DFT results

When Pt4Ge3Si (space group Pm, no. 6) is calculated with DFT-r2SCAN, the unscreened plasma frequency is 4.40 eV, the rms electron group velocity at EF is 7.16 ×10⁵ m/s, the ρ0 × λ is 19.3 ×10⁻¹⁶ Ω m², the smallest intraband plasma frequency is 4.04 eV, the maximum plasma energy ħω_p is 4.65 eV and the ρλ along the most favorable axis is 17.7 ×10⁻¹⁶ Ω m².
We ran DFT-r2SCAN on Sc7Ag2Te2 (space group Imm2, no. 44) and found that its unscreened plasma frequency is 2.03 eV, its rms electron group velocity at EF is 2.18 ×10⁵ m/s, its ρ0 × λ is 29.6 ×10⁻¹⁶ Ω m², its smallest intraband plasma frequency is 0.91 eV, its maximum plasma energy ħω_p is 3.24 eV and its ρλ along the most favorable axis is 12.5 ×10⁻¹⁶ Ω m².
We ran DFT-r2SCAN on SrPtSn (space group C2/m) and found that its unscreened plasma frequency is 3.63 eV, its rms electron group velocity at EF is 5.76 ×10⁵ m/s, its ρ0 × λ is 23.1 ×10⁻¹⁶ Ω m², its smallest intraband plasma frequency is 2.38 eV, its maximum plasma energy ħω_p is 4.62 eV and its ρλ along the most favorable axis is 14.4 ×10⁻¹⁶ Ω m².
We ran DFT-r2SCAN on NbRuAs (space group P-62m, no. 189) and found that its unscreened plasma frequency is 1.90 eV, its rms electron group velocity at EF is 1.69 ×10⁵ m/s, its ρ0 × λ is 26.9 ×10⁻¹⁶ Ω m², its smallest intraband plasma frequency is 1.77 eV, its maximum plasma energy ħω_p is 2.14 eV and its ρλ along the most favorable axis is 24.1 ×10⁻¹⁶ Ω m².
We ran DFT-r2SCAN on CuPt4Se8 (space group F-43m, no. 216) and found that its unscreened plasma frequency is 2.65 eV, its rms electron group velocity at EF is 3.85 ×10⁵ m/s and its ρ0 × λ is 27.6 ×10⁻¹⁶ Ω m².
When Y6ZnTe3Se2 (space group C2/m, no. 12) is calculated with r2SCAN+rVV10, the unscreened plasma frequency is 3.08 eV, the rms electron group velocity at EF is 5.27 ×10⁵ m/s, the ρ0 × λ is 28.3 ×10⁻¹⁶ Ω m², the smallest intraband plasma frequency is 2.43 eV, the maximum plasma energy ħω_p is 3.43 eV and the ρλ along the most favorable axis is 23.1 ×10⁻¹⁶ Ω m².
We ran DFT-r2SCAN on LaCoIn (space group C2/m, no. 12) and found that its unscreened plasma frequency is 1.94 eV, its rms electron group velocity at EF is 2.54 ×10⁵ m/s, its ρ0 × λ is 35.5 ×10⁻¹⁶ Ω m², its smallest intraband plasma frequency is 1.38 eV, its maximum plasma energy ħω_p is 2.27 eV and its ρλ along the most favorable axis is 26.4 ×10⁻¹⁶ Ω m².
We ran DFT-r2SCAN on CaMgAg4 (space group P6/mmm, no. 191) and found that its unscreened plasma frequency is 6.93 eV, its rms electron group velocity at EF is 10.4 ×10⁵ m/s, its ρ0 × λ is 10.9 ×10⁻¹⁶ Ω m², its smallest intraband plasma frequency is 5.54 eV, its maximum plasma energy ħω_p is 7.53 eV and its ρλ along the most favorable axis is 9.18 ×10⁻¹⁶ Ω m².
We ran DFT-r2SCAN on Ba2Nb5O9 (space group P4/mmm, no. 123) and found that its unscreened plasma frequency is 3.05 eV, its rms electron group velocity at EF is 5.75 ×10⁵ m/s, its ρ0 × λ is 30.5 ×10⁻¹⁶ Ω m², its smallest intraband plasma frequency is 1.18 eV, its maximum plasma energy ħω_p is 3.65 eV and its ρλ along the most favorable axis is 21.6 ×10⁻¹⁶ Ω m².
We ran DFT-r2SCAN on ScCr6GaGe5 (space group Pm, no. 6) and found that its unscreened plasma frequency is 1.69 eV, its rms electron group velocity at EF is 2.50 ×10⁵ m/s, its ρ0 × λ is 45.4 ×10⁻¹⁶ Ω m², its smallest intraband plasma frequency is 0.94 eV, its maximum plasma energy ħω_p is 2.15 eV and its ρλ along the most favorable axis is 30.6 ×10⁻¹⁶ Ω m².
We ran DFT-r2SCAN on Y2MgCu4Ga3 (space group P-4m2) and found that its unscreened plasma frequency is 5.18 eV, its rms electron group velocity at EF is 5.48 ×10⁵ m/s, its ρ0 × λ is 10.9 ×10⁻¹⁶ Ω m², its smallest intraband plasma frequency is 4.15 eV, its maximum plasma energy ħω_p is 5.62 eV and its ρλ along the most favorable axis is 9.01 ×10⁻¹⁶ Ω m².
We ran r2SCAN+rVV10 on Cs3Sc2US6 (space group C2/m, no. 12) and found that its unscreened plasma frequency is 0.52 eV, its rms electron group velocity at EF is 1.51 ×10⁵ m/s, its ρ0 × λ is 367 ×10⁻¹⁶ Ω m², its smallest intraband plasma frequency is 0.40 eV, its maximum plasma energy ħω_p is 0.58 eV and its ρλ along the most favorable axis is 277 ×10⁻¹⁶ Ω m².
We ran DFT-r2SCAN on TaVPdAu (space group P4mm, no. 99) and found that its unscreened plasma frequency is 1.92 eV, its rms electron group velocity at EF is 2.45 ×10⁵ m/s, its ρ0 × λ is 36.9 ×10⁻¹⁶ Ω m², its smallest intraband plasma frequency is 1.50 eV, its maximum plasma energy ħω_p is 2.10 eV and its ρλ along the most favorable axis is 31.3 ×10⁻¹⁶ Ω m².
When RaCrS3 (space group P6_3/mmc, no. 194) is calculated with DFT-r2SCAN, the unscreened plasma frequency is 1.07 eV, the rms electron group velocity at EF is 1.02 ×10⁵ m/s, the ρ0 × λ is 51.5 ×10⁻¹⁶ Ω m², the smallest intraband plasma frequency is 0.87 eV, the maximum plasma energy ħω_p is 1.16 eV and the ρλ along the most favorable axis is 46.8 ×10⁻¹⁶ Ω m².
We ran DFT-r2SCAN on Zr2Pd3Au (space group P4mm) and found that its unscreened plasma frequency is 3.99 eV, its rms electron group velocity at EF is 5.99 ×10⁵ m/s, its ρ0 × λ is 19.0 ×10⁻¹⁶ Ω m², its smallest intraband plasma frequency is 3.46 eV, its maximum plasma energy ħω_p is 4.24 eV and its ρλ along the most favorable axis is 16.6 ×10⁻¹⁶ Ω m².
We ran DFT-r2SCAN on TaCrGe (space group Pnma) and found that its unscreened plasma frequency is 1.56 eV, its rms electron group velocity at EF is 2.73 ×10⁵ m/s, its ρ0 × λ is 56.5 ×10⁻¹⁶ Ω m², its smallest intraband plasma frequency is 1.42 eV, its maximum plasma energy ħω_p is 1.69 eV and its ρλ along the most favorable axis is 49.2 ×10⁻¹⁶ Ω m².
We ran DFT-r2SCAN on Ti3NiZn2 (space group P4mm, no. 99) and found that its unscreened plasma frequency is 2.27 eV, its rms electron group velocity at EF is 2.30 ×10⁵ m/s, its ρ0 × λ is 23.5 ×10⁻¹⁶ Ω m², its smallest intraband plasma frequency is 1.08 eV, its maximum plasma energy ħω_p is 2.67 eV and its ρλ along the most favorable axis is 17.3 ×10⁻¹⁶ Ω m².
When Ta2AlC (space group R3m, no. 160) is calculated with DFT-r2SCAN, the unscreened plasma frequency is 5.07 eV, the rms electron group velocity at EF is 6.74 ×10⁵ m/s, the ρ0 × λ is 13.9 ×10⁻¹⁶ Ω m², the smallest intraband plasma frequency is 2.38 eV, the maximum plasma energy ħω_p is 5.98 eV and the ρλ along the most favorable axis is 10.2 ×10⁻¹⁶ Ω m².
When TaNb3V (space group C2/m, no. 12) is calculated with DFT-r2SCAN, the unscreened plasma frequency is 4.15 eV, the rms electron group velocity at EF is 3.30 ×10⁵ m/s, the ρ0 × λ is 10.4 ×10⁻¹⁶ Ω m², the smallest intraband plasma frequency is 3.98 eV, the maximum plasma energy ħω_p is 4.46 eV and the ρλ along the most favorable axis is 8.95 ×10⁻¹⁶ Ω m².
We ran DFT-r2SCAN on Sc4P3Te (space group P6_3/mmc, no. 194) and found that its unscreened plasma frequency is 2.68 eV, its rms electron group velocity at EF is 5.34 ×10⁵ m/s, its ρ0 × λ is 36.6 ×10⁻¹⁶ Ω m², its smallest intraband plasma frequency is 0.40 eV, its maximum plasma energy ħω_p is 3.28 eV and its ρλ along the most favorable axis is 24.6 ×10⁻¹⁶ Ω m².
We ran DFT-r2SCAN on tau-Ni20AlB14 and found that its unscreened plasma frequency is 2.27 eV, its rms electron group velocity at EF is 1.56 ×10⁵ m/s and its ρ0 × λ is 16.7 ×10⁻¹⁶ Ω m².
When BaIr2Sn2 (space group P4/nmm, no. 129) is calculated with DFT-r2SCAN, the unscreened plasma frequency is 3.39 eV, the rms electron group velocity at EF is 4.43 ×10⁵ m/s, the ρ0 × λ is 20.1 ×10⁻¹⁶ Ω m², the smallest intraband plasma frequency is 1.80 eV, the maximum plasma energy ħω_p is 3.95 eV and the ρλ along the most favorable axis is 14.8 ×10⁻¹⁶ Ω m².
When YFeSn3 (space group Cmmm, no. 65) is calculated with DFT-r2SCAN, the unscreened plasma frequency is 2.07 eV, the rms electron group velocity at EF is 2.92 ×10⁵ m/s, the ρ0 × λ is 36.0 ×10⁻¹⁶ Ω m², the smallest intraband plasma frequency is 1.29 eV, the maximum plasma energy ħω_p is 2.67 eV and the ρλ along the most favorable axis is 21.6 ×10⁻¹⁶ Ω m².
When Zr2AlSi3 (space group Amm2, no. 38) is calculated with DFT-r2SCAN, the unscreened plasma frequency is 3.45 eV, the rms electron group velocity at EF is 5.46 ×10⁵ m/s, the ρ0 × λ is 24.4 ×10⁻¹⁶ Ω m², the smallest intraband plasma frequency is 2.60 eV, the maximum plasma energy ħω_p is 4.49 eV and the ρλ along the most favorable axis is 15.9 ×10⁻¹⁶ Ω m².
When EuBN2 (space group R-3c) is calculated with DFT-r2SCAN, the unscreened plasma frequency is 0.57 eV, the rms electron group velocity at EF is 0.78 ×10⁵ m/s, the ρ0 × λ is 124 ×10⁻¹⁶ Ω m², the smallest intraband plasma frequency is 0.48 eV, the maximum plasma energy ħω_p is 0.72 eV and the ρλ along the most favorable axis is 77.7 ×10⁻¹⁶ Ω m².
When PdTeS (space group P3m1, no. 156) is calculated with r2SCAN+rVV10, the unscreened plasma frequency is 4.40 eV, the rms electron group velocity at EF is 6.20 ×10⁵ m/s, the ρ0 × λ is 16.7 ×10⁻¹⁶ Ω m², the smallest intraband plasma frequency is 4.07 eV, the maximum plasma energy ħω_p is 4.55 eV and the ρλ along the most favorable axis is 16.0 ×10⁻¹⁶ Ω m².
We ran DFT-r2SCAN on BaIrCuAl5 (space group Imm2, no. 44) and found that its unscreened plasma frequency is 4.30 eV, its rms electron group velocity at EF is 7.15 ×10⁵ m/s, its ρ0 × λ is 20.2 ×10⁻¹⁶ Ω m², its smallest intraband plasma frequency is 3.38 eV, its maximum plasma energy ħω_p is 5.49 eV and its ρλ along the most favorable axis is 12.7 ×10⁻¹⁶ Ω m².
We ran DFT-r2SCAN on Ti3TaGa2N2 (space group P3m1) and found that its unscreened plasma frequency is 3.53 eV, its rms electron group velocity at EF is 3.71 ×10⁵ m/s, its ρ0 × λ is 16.0 ×10⁻¹⁶ Ω m², its smallest intraband plasma frequency is 2.34 eV, its maximum plasma energy ħω_p is 4.00 eV and its ρλ along the most favorable axis is 12.9 ×10⁻¹⁶ Ω m².
We ran DFT-r2SCAN on Ca2Ag5Zn4 (space group Immm) and found that its unscreened plasma frequency is 5.33 eV, its rms electron group velocity at EF is 8.08 ×10⁵ m/s, its ρ0 × λ is 15.0 ×10⁻¹⁶ Ω m², its smallest intraband plasma frequency is 4.17 eV, its maximum plasma energy ħω_p is 6.46 eV and its ρλ along the most favorable axis is 11.3 ×10⁻¹⁶ Ω m².
We ran r2SCAN+rVV10 on La4AsNSe2 (space group P2/m, no. 10) and found that its unscreened plasma frequency is 3.03 eV, its rms electron group velocity at EF is 4.93 ×10⁵ m/s, its ρ0 × λ is 27.8 ×10⁻¹⁶ Ω m², its smallest intraband plasma frequency is 2.86 eV, its maximum plasma energy ħω_p is 3.23 eV and its ρλ along the most favorable axis is 24.3 ×10⁻¹⁶ Ω m².
We ran DFT-r2SCAN on Hf2MnCu (space group Fm-3m, no. 225) and found that its unscreened plasma frequency is 4.31 eV, its rms electron group velocity at EF is 4.31 ×10⁵ m/s and its ρ0 × λ is 11.5 ×10⁻¹⁶ Ω m².
When Hf6RuIn2 (space group P-62m, no. 189) is calculated with DFT-r2SCAN, the unscreened plasma frequency is 3.18 eV, the rms electron group velocity at EF is 2.83 ×10⁵ m/s, the ρ0 × λ is 15.8 ×10⁻¹⁶ Ω m², the smallest intraband plasma frequency is 1.94 eV, the maximum plasma energy ħω_p is 4.77 eV and the ρλ along the most favorable axis is 8.29 ×10⁻¹⁶ Ω m².